Calculated properties

Within DFT (r2SCAN), orthorhombic barium metatantalate [Amm2] is found to have a net moment of 0.0 μB per atom. Within DFT (r2SCAN), trigonal Ce1 I1 La1 Si1 [P3m1] (remark: the magnetic order is undecided) is found to have a net moment of 0.0 μB per atom. trigonal Au6 In3 Pb1 [P-3m1] was studied in r²SCAN+rVV10, where its net moment equals 0.0 μB per atom. Within DFT (r2SCAN), monoclinic P10 S3 Si17 [Pm] is found to have a net moment of 0.0 μB per atom. orthorhombic N3 Ni1 Th2 [Immm] was studied in DFT (r2SCAN) (remark: the magnetic order is undecided), where its net moment equals 0.0 μB per atom. triclinic O4 Rb4 Sn1 [P-1] was studied in DFT (r2SCAN), where its net moment equals 0.0 μB per atom. tetragonal Be1 Ca1 O2 [I-42d] was studied in DFT (r2SCAN), where its net moment equals 0.0 μB per atom. Within r²SCAN+rVV10, trigonal H2 O6 P2 Ti1 [P-3m1] is found to have a net moment of 0.0 μB per atom. Within DFT (r2SCAN), cubic B1 La3 Pb1 [Pm-3m] is found to have a net moment of 0.0 μB per atom. Within DFT (PBEsol), tetragonal Cu1 La1 Sb1 Sn1 [P4/nmm] is found to have a net moment of 0.0 μB per atom. hexagonal Au1 Ba1 Si1 [P63/mmc] was studied in r²SCAN+rVV10, where its net moment equals 0.0 μB per atom. Cd3(OH)6·2H2O [C2/m] was studied in r²SCAN+rVV10, where its net moment equals 0.0 μB per atom. Within r²SCAN+rVV10, tetragonal Se1 V1 Zr1 [I4/mmm] is found to have a net moment of 0.0 μB per atom. hexagonal Cu1 La1 O2 [P63/mmc] was studied in DFT (r2SCAN), where its net moment equals 0.0 μB per atom. Within DFT (r2SCAN), tetragonal In3 Zr1 [I4/mmm] is found to have a net moment of 0.0 μB per atom. Within r²SCAN+rVV10, rhombohedral Bi1 Cl6 Y1 [R3] is found to have a net moment of 0.0 μB per atom.